crystal  case  method  remark  result
gaseous SiMe3F  name: fluorotrimethylsilane  G0W0@ωB97X-D3(BJ)//ωB97X-D3(BJ)  not checked against measurements  binding energy of occupied level 8, counted from the highest, with levels of like energy grouped 22.4 eV; binding energy of occupied level 9, counted from the highest, with levels of like energy grouped 23.3 eV; binding energy of occupied level 10, counted from the highest, with levels of like energy grouped 36.4 eV
gaseous TeH(NHtBu)  name: (tert-butylamido)hydridotellurium  G0W0@ωB97X-D3(BJ)//ωB97X-D3(BJ)  not checked against measurements  binding energy of occupied level 8, counted from the highest, with levels of like energy grouped 14.0 eV; binding energy of occupied level 9, counted from the highest, with levels of like energy grouped 14.5 eV; binding energy of occupied level 10, counted from the highest, with levels of like energy grouped 15.4 eV; binding energy of occupied level 11, counted from the highest, with levels of like energy grouped 16.1 eV; binding energy of occupied level 12, counted from the highest, with levels of like energy grouped 18.3 eV; binding energy of occupied level 13, counted from the highest, with levels of like energy grouped 19.8 eV
gaseous InPhCl2  name: dichloro(phenyl)indium  G0W0@ωB97X-D3(BJ)//ωB97X-D3(BJ)  not checked against measurements  binding energy of occupied level 8, counted from the highest, with levels of like energy grouped 13.1 eV; binding energy of occupied level 9, counted from the highest, with levels of like energy grouped 13.7 eV; binding energy of occupied level 10, counted from the highest, with levels of like energy grouped 14.8 eV; binding energy of occupied level 11, counted from the highest, with levels of like energy grouped 15.0 eV; binding energy of occupied level 12, counted from the highest, with levels of like energy grouped 15.4 eV; binding energy of occupied level 13, counted from the highest, with levels of like energy grouped 15.9 eV
gaseous ZnMe(NCO)  name: (isocyanato)(methyl)zinc  G0W0@ωB97X-D3(BJ)//ωB97X-D3(BJ)  not checked against measurements  binding energy of occupied level 8, counted from the highest, with levels of like energy grouped 17.8 eV; binding energy of occupied level 9, counted from the highest, with levels of like energy grouped 18.8 eV; binding energy of occupied level 10, counted from the highest, with levels of like energy grouped 22.6 eV; binding energy of occupied level 11, counted from the highest, with levels of like energy grouped 28.1 eV; binding energy of occupied level 12, counted from the highest, with levels of like energy grouped 33.0 eV
gaseous SnF(OH)3  name: fluorotrihydroxotin  G0W0@ωB97X-D3(BJ)//ωB97X-D3(BJ)  not checked against measurements  binding energy of occupied level 8, counted from the highest, with levels of like energy grouped 19.1 eV; binding energy of occupied level 9, counted from the highest, with levels of like energy grouped 31.3 eV; binding energy of occupied level 10, counted from the highest, with levels of like energy grouped 35.8 eV
gaseous GaCl2(OSiMe3)  name: dichloro(trimethylsiloxo)gallium  G0W0@ωB97X-D3(BJ)//ωB97X-D3(BJ)  not checked against measurements  binding energy of occupied level 8, counted from the highest, with levels of like energy grouped 13.7 eV; binding energy of occupied level 9, counted from the highest, with levels of like energy grouped 14.2 eV; binding energy of occupied level 10, counted from the highest, with levels of like energy grouped 14.7 eV; binding energy of occupied level 11, counted from the highest, with levels of like energy grouped 15.4 eV; binding energy of occupied level 12, counted from the highest, with levels of like energy grouped 17.2 eV; binding energy of occupied level 13, counted from the highest, with levels of like energy grouped 22.2 eV
gaseous Ga(CH2tBu)Cl2  name: dichloro(neopentyl)gallium  G0W0@ωB97X-D3(BJ)//ωB97X-D3(BJ)  not checked against measurements  binding energy of occupied level 8, counted from the highest, with levels of like energy grouped 12.9 eV; binding energy of occupied level 9, counted from the highest, with levels of like energy grouped 13.5 eV; binding energy of occupied level 10, counted from the highest, with levels of like energy grouped 14.1 eV; binding energy of occupied level 11, counted from the highest, with levels of like energy grouped 14.6 eV; binding energy of occupied level 12, counted from the highest, with levels of like energy grouped 15.1 eV; binding energy of occupied level 13, counted from the highest, with levels of like energy grouped 15.9 eV
gaseous AlMe2(NEt2)  name: (diethylamido)dimethylaluminium  G0W0@ωB97X-D3(BJ)//ωB97X-D3(BJ)  not checked against measurements  binding energy of occupied level 8, counted from the highest, with levels of like energy grouped 13.8 eV; binding energy of occupied level 9, counted from the highest, with levels of like energy grouped 13.9 eV; binding energy of occupied level 10, counted from the highest, with levels of like energy grouped 14.5 eV; binding energy of occupied level 11, counted from the highest, with levels of like energy grouped 15.8 eV; binding energy of occupied level 12, counted from the highest, with levels of like energy grouped 16.5 eV; binding energy of occupied level 13, counted from the highest, with levels of like energy grouped 18.8 eV
gaseous PH2(vinyl)  name: vinylphosphine  G0W0@ωB97X-D3(BJ)//ωB97X-D3(BJ)  not checked against measurements  binding energy of occupied level 8, counted from the highest, with levels of like energy grouped 21.0 eV; binding energy of occupied level 9, counted from the highest, with levels of like energy grouped 24.8 eV
gaseous AlH2(nBu)  name: butyldihydridoaluminium  G0W0@ωB97X-D3(BJ)//ωB97X-D3(BJ)  not checked against measurements  binding energy of occupied level 8, counted from the highest, with levels of like energy grouped 16.2 eV; binding energy of occupied level 9, counted from the highest, with levels of like energy grouped 19.1 eV; binding energy of occupied level 10, counted from the highest, with levels of like energy grouped 21.2 eV; binding energy of occupied level 11, counted from the highest, with levels of like energy grouped 23.3 eV; binding energy of occupied level 12, counted from the highest, with levels of like energy grouped 25.5 eV
gaseous ZnCl2(OMe2)  name: dichloro(dimethyl ether)zinc  G0W0@ωB97X-D3(BJ)//ωB97X-D3(BJ)  not checked against measurements  binding energy of occupied level 8, counted from the highest, with levels of like energy grouped 14.9 eV; binding energy of occupied level 9, counted from the highest, with levels of like energy grouped 15.5 eV; binding energy of occupied level 10, counted from the highest, with levels of like energy grouped 17.3 eV; binding energy of occupied level 11, counted from the highest, with levels of like energy grouped 17.3 eV; binding energy of occupied level 12, counted from the highest, with levels of like energy grouped 17.5 eV; binding energy of occupied level 13, counted from the highest, with levels of like energy grouped 17.7 eV
gaseous Te(NEtMe)2  name: bis(ethylmethylamido)tellurium  G0W0@ωB97X-D3(BJ)//ωB97X-D3(BJ)  not checked against measurements  binding energy of occupied level 8, counted from the highest, with levels of like energy grouped 13.2 eV; binding energy of occupied level 9, counted from the highest, with levels of like energy grouped 13.7 eV; binding energy of occupied level 10, counted from the highest, with levels of like energy grouped 13.9 eV; binding energy of occupied level 11, counted from the highest, with levels of like energy grouped 14.2 eV; binding energy of occupied level 12, counted from the highest, with levels of like energy grouped 14.7 eV; binding energy of occupied level 13, counted from the highest, with levels of like energy grouped 15.1 eV
gaseous SnCl3(OSiH3)  name: trichloro(siloxo)tin  G0W0@ωB97X-D3(BJ)//ωB97X-D3(BJ)  not checked against measurements  binding energy of occupied level 8, counted from the highest, with levels of like energy grouped 17.3 eV; binding energy of occupied level 9, counted from the highest, with levels of like energy grouped 18.9 eV; binding energy of occupied level 10, counted from the highest, with levels of like energy grouped 25.5 eV; binding energy of occupied level 11, counted from the highest, with levels of like energy grouped 26.1 eV; binding energy of occupied level 12, counted from the highest, with levels of like energy grouped 30.5 eV
gaseous SiF(NH2)  name: amidofluorosilicon  G0W0@ωB97X-D3(BJ)//ωB97X-D3(BJ)  not checked against measurements  binding energy of occupied level 8, counted from the highest, with levels of like energy grouped 27.5 eV; binding energy of occupied level 9, counted from the highest, with levels of like energy grouped 36.5 eV
gaseous SnCl3(NHtBu)  name: (tert-butylamido)trichlorotin  G0W0@ωB97X-D3(BJ)//ωB97X-D3(BJ)  not checked against measurements  binding energy of occupied level 8, counted from the highest, with levels of like energy grouped 13.7 eV; binding energy of occupied level 9, counted from the highest, with levels of like energy grouped 14.4 eV; binding energy of occupied level 10, counted from the highest, with levels of like energy grouped 14.7 eV; binding energy of occupied level 11, counted from the highest, with levels of like energy grouped 15.7 eV; binding energy of occupied level 12, counted from the highest, with levels of like energy grouped 16.5 eV; binding energy of occupied level 13, counted from the highest, with levels of like energy grouped 17.3 eV
gaseous SnCl3(NHMe)  name: trichloro(methylamido)tin  G0W0@ωB97X-D3(BJ)//ωB97X-D3(BJ)  not checked against measurements  binding energy of occupied level 8, counted from the highest, with levels of like energy grouped 15.6 eV; binding energy of occupied level 9, counted from the highest, with levels of like energy grouped 16.5 eV; binding energy of occupied level 10, counted from the highest, with levels of like energy grouped 17.7 eV; binding energy of occupied level 11, counted from the highest, with levels of like energy grouped 22.3 eV; binding energy of occupied level 12, counted from the highest, with levels of like energy grouped 25.0 eV; binding energy of occupied level 13, counted from the highest, with levels of like energy grouped 25.7 eV
gaseous Mg(iPr)2  name: diisopropylmagnesium  G0W0@ωB97X-D3(BJ)//ωB97X-D3(BJ)  not checked against measurements  binding energy of occupied level 8, counted from the highest, with levels of like energy grouped 14.9 eV; binding energy of occupied level 9, counted from the highest, with levels of like energy grouped 18.4 eV; binding energy of occupied level 10, counted from the highest, with levels of like energy grouped 18.4 eV; binding energy of occupied level 11, counted from the highest, with levels of like energy grouped 21.9 eV; binding energy of occupied level 12, counted from the highest, with levels of like energy grouped 24.0 eV
gaseous Sn(allyl)Me3  name: (allyl)trimethyltin  G0W0@ωB97X-D3(BJ)//ωB97X-D3(BJ)  not checked against measurements  binding energy of occupied level 8, counted from the highest, with levels of like energy grouped 14.5 eV; binding energy of occupied level 9, counted from the highest, with levels of like energy grouped 15.1 eV; binding energy of occupied level 10, counted from the highest, with levels of like energy grouped 15.8 eV; binding energy of occupied level 11, counted from the highest, with levels of like energy grouped 18.3 eV; binding energy of occupied level 12, counted from the highest, with levels of like energy grouped 21.6 eV; binding energy of occupied level 13, counted from the highest, with levels of like energy grouped 21.8 eV
gaseous AlMe3(NHMe2)  name: (dimethylamine)trimethylaluminium  G0W0@ωB97X-D3(BJ)//ωB97X-D3(BJ)  not checked against measurements  binding energy of occupied level 8, counted from the highest, with levels of like energy grouped 17.0 eV; binding energy of occupied level 9, counted from the highest, with levels of like energy grouped 18.1 eV; binding energy of occupied level 10, counted from the highest, with levels of like energy grouped 21.0 eV; binding energy of occupied level 11, counted from the highest, with levels of like energy grouped 22.2 eV; binding energy of occupied level 12, counted from the highest, with levels of like energy grouped 24.0 eV; binding energy of occupied level 13, counted from the highest, with levels of like energy grouped 29.8 eV
gaseous SF2  name: sulfur difluoride  G0W0@ωB97X-D3(BJ)//ωB97X-D3(BJ)  not checked against measurements  binding energy of occupied level 8, counted from the highest, with levels of like energy grouped 24.3 eV; binding energy of occupied level 9, counted from the highest, with levels of like energy grouped 38.2 eV; binding energy of occupied level 10, counted from the highest, with levels of like energy grouped 39.2 eV
gaseous Li(MeCp)  name: (methylcyclopentadienyl)lithium  G0W0@ωB97X-D3(BJ)//ωB97X-D3(BJ)  not checked against measurements  binding energy of occupied level 8, counted from the highest, with levels of like energy grouped 14.2 eV; binding energy of occupied level 9, counted from the highest, with levels of like energy grouped 16.0 eV; binding energy of occupied level 10, counted from the highest, with levels of like energy grouped 16.9 eV; binding energy of occupied level 11, counted from the highest, with levels of like energy grouped 17.3 eV; binding energy of occupied level 12, counted from the highest, with levels of like energy grouped 20.7 eV; binding energy of occupied level 13, counted from the highest, with levels of like energy grouped 21.6 eV
gaseous AlH2(OtBu)  name: (tert-butoxo)dihydridoaluminium  G0W0@ωB97X-D3(BJ)//ωB97X-D3(BJ)  not checked against measurements  binding energy of occupied level 8, counted from the highest, with levels of like energy grouped 14.3 eV; binding energy of occupied level 9, counted from the highest, with levels of like energy grouped 15.6 eV; binding energy of occupied level 10, counted from the highest, with levels of like energy grouped 16.2 eV; binding energy of occupied level 11, counted from the highest, with levels of like energy grouped 18.8 eV; binding energy of occupied level 12, counted from the highest, with levels of like energy grouped 22.6 eV; binding energy of occupied level 13, counted from the highest, with levels of like energy grouped 24.9 eV
gaseous AlMe2(dmae)  name: (2-dimethylaminoethoxo)dimethylaluminium  G0W0@ωB97X-D3(BJ)//ωB97X-D3(BJ)  not checked against measurements  binding energy of occupied level 8, counted from the highest, with levels of like energy grouped 13.4 eV; binding energy of occupied level 9, counted from the highest, with levels of like energy grouped 13.5 eV; binding energy of occupied level 10, counted from the highest, with levels of like energy grouped 14.2 eV; binding energy of occupied level 11, counted from the highest, with levels of like energy grouped 14.6 eV; binding energy of occupied level 12, counted from the highest, with levels of like energy grouped 14.9 eV; binding energy of occupied level 13, counted from the highest, with levels of like energy grouped 15.7 eV